First-principles data

tetragonal IrZn2 (space group #139)
functional: r2SCAN meta-GGA
⟨q_Bader⟩(Ir): -0.89 e
⟨q_Bader⟩(Zn): 0.44 e

CsNiNp2S4 (space group Cmcm)
functional: r2SCAN meta-GGA
net magnetization: 0.9 μB/atom

orthorhombic RbAgCmTe3 (space group #63)
functional: r2SCAN+rVV10
average volume per atom: 34 Å³ per atom

Bi6CoO8(SO4)2 (space group C2)
functional: r2SCAN+U shifted to the HSE06 gap
direct-transition absorption onset at α = 1 × 10⁴ cm⁻¹: 4.23 eV
computed absorption edge offset above Eg: 0.72 eV
direct-transition absorption onset at α = 10 × 10⁴ cm⁻¹: 5.11 eV
direct absorption coefficient at 589 nm: 0.00 per μm
η_max of an ideal 0.5 μm thick solar cell (direct transitions only): 0.2 %

orthorhombic Ca2Pd2Pt6P (space group #38)
functional: r2SCAN meta-GGA
Fermi-level density of states: 0.40 per eV per atom

monoclinic Gd2W4O15 (space group #14)
functional: r2SCAN meta-GGA
5d-projected electron count per Gd site in the occupied bands: 1.1
gadolinium 5d band centre (filled states only, valence band top at zero): -2.71 eV
4f-projected electron count per Gd site in the occupied bands: 7.0
gadolinium 4f band centre (filled states only, valence band top at zero): -1.80 eV
5d-projected electron count per W site in the occupied bands: 3.1
tungsten 5d band centre (filled states only, valence band top at zero): -3.47 eV

monoclinic Na2Li2CoTeO6 (space group #5)
functional: r2SCAN+U
Te–O nearest-neighbor distance: 1.94 Å
Co–O nearest-neighbor distance: 2.08 Å
Li–O nearest-neighbor distance: 2.09 Å
Na–O nearest-neighbor distance: 2.28 Å

cubic CsNa4Hg3F12 (space group #204)
functional: HSE06 hybrid DFT
computed bandgap: 0.0 eV